{"compound": "orthorhombic WTaN2", "space_group": "Imm2, #44", "system": "V_{W}[0] center, 32-site supercell", "method": "LDA", "DOS within ~0.4 eV of EF [states/eV per atom]": 0.227}
{"compound": "tetragonal Cu4SbAs", "space_group": "P4mm, #99", "method": "GGA-PBE", "DOS within ~0.4 eV of EF [states/eV per atom]": 0.291}